Crystal; Case; Theory; Remark; Result
one Nb solute atom at a substitutional site 1.7 Å under the FM Ni(100) surface; -; rev-vdW-DF2; this method missed its lab check on pure metals; "Nb-on-Ni substitutional formation energy E_form with chemical potentials from the elemental solids (Ni ferromagnetic) -1.00 eV; seg. energy (ref. like site at depth 5.2 Å, negative favors this site) -0.22 eV"
amorphous InGaZnO4 cooled from the melt at 3 K/ps; O atom (bonded to 1 In, 1 Ga and 2 Zn at 1.87 to 2.18 Å), pristine structure from quench run 6; LAK on r²SCAN geometries; "such values missed their lab check; a learned potential made the glass"; ¹⁷O quadrupolar coupling constant C_Q -2.12 MHz
bimolecular oxidative-addition reaction between Pt(CH2CHCH2)2(g) and GeH4(g) producing PtH(CH2CHCH2)2(GeH3)(g); -; transition-state theory with Eckart tunneling on r²SCAN-D4//ωB97X-D3(BJ); "the same calculation in ωB97M-V missed its lab check on rates; may be far slower at low pressure"; "log10(k_∞/cm³ molecule⁻¹ s⁻¹) at 100 °C -17.8; log10(k_∞/cm³ molecule⁻¹ s⁻¹) at 200 °C -16.8; log10(k_∞/cm³ molecule⁻¹ s⁻¹) at 300 °C -16.1; log10(k_∞/cm³ molecule⁻¹ s⁻¹) at 400 °C -15.6"
B4 zinc monoxide; Li interstitial paired with an Ag dopant on a Zn site, Cs-symmetric defect, net charge +1; RPBE at r²SCAN's lattice; -; ⟨d(Li–O)⟩ over 2 O neighbors of the defect Li 1.850 angstrom